formula	symmetry	method	result
Ni$_2$CeLaGe$_4$	Amm2	DFT (r2SCAN)	ω$_p$ 3.27 eV; Fermi-surface rms average of v$_F$ 3.66 ×10⁵ m/s; ρ$_{0λ}$ product 18.5 ×10⁻¹⁶ Ω m²; minimum plasma frequency 2.62 eV; Drude plasma energy (maximum over directions) 3.56 eV; resistivity–mean free path product along the best axis 15.3 ×10⁻¹⁶ Ω m²
Ni$_9$Ca$_5$P$_7$	P-6	DFT (r2SCAN)	ω$_p$ 1.56 eV; Fermi-surface rms average of v$_F$ 1.48 ×10⁵ m/s; ρ$_{0λ}$ product 34.9 ×10⁻¹⁶ Ω m²; minimum plasma frequency 1.11 eV; Drude plasma energy (maximum over directions) 2.20 eV; resistivity–mean free path product along the best axis 19.6 ×10⁻¹⁶ Ω m²
GaZnEr	P6$_3$mc	DFT (r2SCAN)	ω$_p$ 2.62 eV; Fermi-surface rms average of v$_F$ 6.63 ×10⁵ m/s; ρ$_{0λ}$ product 48.9 ×10⁻¹⁶ Ω m²; minimum plasma frequency 1.61 eV; Drude plasma energy (maximum over directions) 3.00 eV; resistivity–mean free path product along the best axis 38.3 ×10⁻¹⁶ Ω m²
Al$_3$Ga$_2$Ba$_3$	P6$_3$/mmc	DFT (r2SCAN)	ω$_p$ 2.61 eV; Fermi-surface rms average of v$_F$ 3.93 ×10⁵ m/s; ρ$_{0λ}$ product 31.3 ×10⁻¹⁶ Ω m²; minimum plasma frequency 2.37 eV; Drude plasma energy (maximum over directions) 2.72 eV; resistivity–mean free path product along the best axis 30.6 ×10⁻¹⁶ Ω m²
Pt$_8$CoCr$_2$	C2/m	DFT (r2SCAN)	ω$_p$ 2.43 eV; Fermi-surface rms average of v$_F$ 1.90 ×10⁵ m/s; ρ$_{0λ}$ product 17.7 ×10⁻¹⁶ Ω m²; minimum plasma frequency 2.22 eV; Drude plasma energy (maximum over directions) 2.57 eV; resistivity–mean free path product along the best axis 15.2 ×10⁻¹⁶ Ω m²
InLa$_6$Ge$_2$S$_{14}$	P3	DFT (r2SCAN)	ω$_p$ 0.77 eV; Fermi-surface rms average of v$_F$ 1.87 ×10⁵ m/s; ρ$_{0λ}$ product 160 ×10⁻¹⁶ Ω m²; minimum plasma frequency 0.44 eV; Drude plasma energy (maximum over directions) 1.18 eV; resistivity–mean free path product along the best axis 67.4 ×10⁻¹⁶ Ω m²
BiAuPtPd	F-43m	DFT (r2SCAN)	ω$_p$ 5.69 eV; Fermi-surface rms average of v$_F$ 6.56 ×10⁵ m/s; ρ$_{0λ}$ product 11.1 ×10⁻¹⁶ Ω m²
BaInGa2	Pnma	DFT (r2SCAN)	ω$_p$ 3.00 eV; Fermi-surface rms average of v$_F$ 5.13 ×10⁵ m/s; ρ$_{0λ}$ product 29.2 ×10⁻¹⁶ Ω m²; minimum plasma frequency 2.25 eV; Drude plasma energy (maximum over directions) 4.06 eV; resistivity–mean free path product along the best axis 16.3 ×10⁻¹⁶ Ω m²
Al$_2$In$_4$La$_3$	C2/m	DFT (r2SCAN)	ω$_p$ 2.76 eV; Fermi-surface rms average of v$_F$ 4.15 ×10⁵ m/s; ρ$_{0λ}$ product 29.1 ×10⁻¹⁶ Ω m²; minimum plasma frequency 2.59 eV; Drude plasma energy (maximum over directions) 2.89 eV; resistivity–mean free path product along the best axis 26.5 ×10⁻¹⁶ Ω m²
Ni$_3$CaP$_2$	C2/m	DFT (r2SCAN)	ω$_p$ 2.48 eV; Fermi-surface rms average of v$_F$ 2.41 ×10⁵ m/s; ρ$_{0λ}$ product 21.7 ×10⁻¹⁶ Ω m²; minimum plasma frequency 1.78 eV; Drude plasma energy (maximum over directions) 3.07 eV; resistivity–mean free path product along the best axis 14.2 ×10⁻¹⁶ Ω m²
LaSc2Rh	P4/mmm	DFT (r2SCAN)	ω$_p$ 4.45 eV; Fermi-surface rms average of v$_F$ 4.00 ×10⁵ m/s; ρ$_{0λ}$ product 10.7 ×10⁻¹⁶ Ω m²; minimum plasma frequency 2.10 eV; Drude plasma energy (maximum over directions) 5.24 eV; resistivity–mean free path product along the best axis 7.85 ×10⁻¹⁶ Ω m²
Cu$_2$NiSc	I4/mmm	DFT (r2SCAN)	ω$_p$ 4.72 eV; Fermi-surface rms average of v$_F$ 5.17 ×10⁵ m/s; ρ$_{0λ}$ product 12.7 ×10⁻¹⁶ Ω m²; minimum plasma frequency 3.98 eV; Drude plasma energy (maximum over directions) 5.04 eV; resistivity–mean free path product along the best axis 11.3 ×10⁻¹⁶ Ω m²
Au$_2$CuV	P4/mmm	DFT (r2SCAN)	ω$_p$ 5.02 eV; Fermi-surface rms average of v$_F$ 6.48 ×10⁵ m/s; ρ$_{0λ}$ product 13.4 ×10⁻¹⁶ Ω m²; minimum plasma frequency 4.32 eV; Drude plasma energy (maximum over directions) 5.33 eV; resistivity–mean free path product along the best axis 12.0 ×10⁻¹⁶ Ω m²
Ba4YMg5	P4/mmm	DFT (r2SCAN)	ω$_p$ 3.19 eV; Fermi-surface rms average of v$_F$ 4.36 ×10⁵ m/s; ρ$_{0λ}$ product 22.4 ×10⁻¹⁶ Ω m²; minimum plasma frequency 2.60 eV; Drude plasma energy (maximum over directions) 3.44 eV; resistivity–mean free path product along the best axis 18.8 ×10⁻¹⁶ Ω m²
Ti$_5$Si$_2$As	I4/mcm	DFT (r2SCAN)	ω$_p$ 2.55 eV; Fermi-surface rms average of v$_F$ 2.07 ×10⁵ m/s; ρ$_{0λ}$ product 16.7 ×10⁻¹⁶ Ω m²; minimum plasma frequency 2.50 eV; Drude plasma energy (maximum over directions) 2.58 eV; resistivity–mean free path product along the best axis 16.3 ×10⁻¹⁶ Ω m²
AlVRh$_2$	I4/mmm	DFT (r2SCAN)	ω$_p$ 4.39 eV; Fermi-surface rms average of v$_F$ 4.74 ×10⁵ m/s; ρ$_{0λ}$ product 13.3 ×10⁻¹⁶ Ω m²; minimum plasma frequency 2.56 eV; Drude plasma energy (maximum over directions) 6.68 eV; resistivity–mean free path product along the best axis 6.71 ×10⁻¹⁶ Ω m²